elpasolite Cs2NaScF6 [Fm-3m] by LDA -> volume 15.9 Å³ per atom